First-principles data

r²SCAN run on non-crystalline In-Ga oxide of metal composition In:Ga = 1:5, O atom (bonded to 1 In and 2 Ga; 2.63 Å from the defect) at interstitial H (charge -1; as H on metal; nearest metals In at 1.8 Å, In at 2.0 Å, Ga at 2.8 Å, Ga at 2.8 Å and In at 3.2 Å) (remark: such values missed their lab check; a learned potential made the glass; usually not the lowest form at this charge; includes a lasting rearrangement of the glass) finished: oxygen-17 quadrupolar coupling C_Q = 5.65 MHz, quadrupolar asymmetry = 0.52